First-principles data

With MACE-MPA-0 (machine-learned potential), we obtain for Ce2O2S in #164 (remark: without LO-TO splitting) a top optical phonon of 338 cm⁻¹.